DFT results

elementary step AlH(CH2CHCH2)* + * → AlH* + CH2CHCH2* on Al-terminated NiAl(100); rev-vdW-DF2 (remark: this method missed its lab check; no saddle, as the path falls straight to the products); Ea along the proposed path (from the adsorbed reactant) 0.04 eV